a-SiO2 with a surface OH coverage of 4.1 per nm², tris(cyclopentadienyl)lanthanum adsorbed, 1.45 nm² cell
functional: ωB97M-V//r2SCAN+rVV10
remark: not checked against measurements; one patch of a glass that a learned potential made; the slab has a lower form
adsorption energy for molecular (undissociated) adsorption, negative if favorable: -1.59 eV

W(110) (clean surface), HfCl4 adsorbed on a full inhibitor layer of butyl(dimethylamino)dimethylsilane (bound by SiMe2(nBu)(NMe2) → SiC8H20N* + ½ H2; 2.0 per nm²), 1.48 nm² cell
functional: rev-vdW-DF2//r2SCAN+rVV10
remark: not checked against measurements
adsorption energy for molecular (undissociated) adsorption, negative if favorable: -0.36 eV